Calculated properties

the reaction O2* → 2 O* on Ir(111) precovered with 1.2 (MeCp) per nm², 1.61 nm² cell by harmonic transition-state theory on r2SCAN+rVV10//rev-vdW-DF2 (remark: the same calculation in rev-vdW-DF2 missed its lab check on clean surfaces' barriers) => decadic logarithm of the forward rate coefficient in s⁻¹ at 200 °C 11.3, decadic logarithm of the forward rate coefficient in s⁻¹ at 300 °C 11.6, decadic logarithm of the forward rate coefficient in s⁻¹ at 400 °C 11.9, log10 of the site-normalized backward rate constant in s⁻¹ at unit coverages, 300 °C -9.6
amorphous InGaZnO4 (cooled at 270 K/ps), Ga atom (neighbours O at 1.88, 1.94, 2.02 and 2.05 Å; H at 1.59 Å; nearest metal Ga at 3.02 Å; 1.59 Å from the defect) at an O vacancy holding one H (charge -1; as H on metal; the missing O was bonded to 2 In and 2 Ga; nearest metals Ga at 1.8 Å, Ga at 2.3 Å, In at 2.5 Å, Zn at 3.4 Å and In at 3.5 Å) by HSE06 ΔSCF on r2SCAN geometries (remark: not checked against measurements; a learned potential made the glass; the structure isn't a minimum in HSE06; it may ionize in a larger cell; metals trap two of the electrons, and in HSE06 such forms are almost never as stable as charge +1; includes a lasting rearrangement of the glass; without the cell's charged background, about 0.2 eV higher per unit of positive charge) => Ga 2p core-level binding energy shift relative to the Ga average in the defect-free film -0.19 eV
NH2/NH-terminated β-Si3N4(0001) (6.0 NH2 nm⁻², 6.0 NH nm⁻²), reaction N-H* + SiI4 → N-SiI3* + HI (first ligand exchange), lateral cell area of 1.50 nm² by transition-state theory on rev-vdW-DF2//r2SCAN+rVV10 (remark: r2SCAN+rVV10 missed its lab check on barriers; a lower path may exist) => log10 k_ads→TS (k in s⁻¹) at 300 °C 2.8, log10 k_ads→TS (k in s⁻¹) at 400 °C 4.1
dried amorphous SiO2 surface with strained, exposed Si and a free OH density of 1.4 nm⁻², C atom (in CHO2; bonded to H and 2 O) of reacted HCOOH (split into CHO2 (on Si) and H (on O)), coverage = 0.69/nm2 by r2SCAN on r2SCAN+rVV10 geometries (remark: one small patch, and a learned potential made the glass; the surface is metastable, as it has a lower form; other products may be lower) => net Bader charge of the carbon atom in the ground state 1.63 e
amorphous InGaZnO_x (In/Ga/Zn molar ratio 1/1/4), In atom (bonded to 6 O; to 5 O without the defect; 2.64 Å from the defect) at interstitial H (charge -1; as a hydroxyl; nearest metals Zn at 2.3 Å, In at 2.6 Å, Ga at 2.7 Å, In at 2.8 Å and Ga at 2.8 Å) by r²SCAN (remark: such values missed their lab check, which had only other elements; a learned potential made the glass; it may ionize in a larger cell; metals trap two of the electrons, and in HSE06 such forms are almost never as stable as charge +1) => ¹¹⁵In C_Q 222 MHz, quadrupole asymmetry parameter η 0.56
Co in #194, (0001) cleavage through a layer of substitutional Mo on Co sites, 1 Mo per 4 primitive in-plane unit cells (planar density 4.78 × 10¹⁴ cm⁻²), electrically neutral cell, fracture plane between layers initially 1.98 Å apart by PBEsol (remark: not checked against measurements) => W_sep(with Mo) − W_sep(pure) per Mo atom for rigid cleavage 0.17 eV, ideal cleavage strength (rigid separation) 36.7 GPa, relative change in peak traction with respect to the pure crystal 1.1 %
CuAu-I ordered In0.5Ga0.5As in #115, Cu_Ga center, In and Ga in alternate (001) planes (the real alloy is mostly random), charge -2, atom: Ga with 4 As at 2.43 to 2.50 Å, 4.1 Å from the defect by HSE06 ΔSCF on r2SCAN geometries (remark: such values missed their lab check, which had only other elements; one k-point can split like atoms by about 0.3 eV) => Ga 2p BE shift vs. pristine crystal -0.55 eV
bare Mo(110), reaction Si(OH)(OtBu)3 → Si(OH)(OtBu)2* + OtBu* (Si(OH)(OtBu)3 = tris(tert-butoxy)(hydroxy)silane), 1.12 nm² cell, gas at 10 Pa by transition-state theory on r2SCAN+rVV10 (remark: this method missed its lab check on sticking probabilities; crowded by its periodic images; with estimated vibrations) => lg(k_rev/s⁻¹), T = 250 °C -2.4, log10 γ (γ = reaction probability per collision) at 250 °C 0.0